Computed values

Formula  Symmetry  System  Method  Remark  E_vac − EF [eV]
TiIrAu  -  (100) film, about 13 Å thick (on the ordered crystal's own axes)  r²SCAN  -  4.74
ordered Sc0.25In0.25Ga0.5N(010) surface  C2/m, No. 12  7.8 Å thick film  LDA  -  4.80
YSc2Ir3  P4/mmm  (110) surface, 9.2 Å film  PBEsol  -  4.04
PdMn2Sc3Ge3(010) surface  Amm2, No. 38  16.9 Å thick film  HSE06  not the ground state; doubtful  3.46
AuBiTe  -  (001) film, about 10 Å thick (on the ordered crystal's own axes), with Sb for the outermost Bi  PBEsol  -  4.54
Au3Sb2  -  (0001)-cut slab, roughly 8 Å in thickness, outermost Au sites occupied by Cu  PBEsol  -  4.01
dihafnium silicide (Hf2Si)  I4/mcm, No. 140  (100) facet, 13.0 Å thick film  r²SCAN+SOC  -  2.89
CuPt5Co4(101) surface  P4/mmm, No. 123  10.6 Å thick film  r²SCAN+rVV10  -  4.87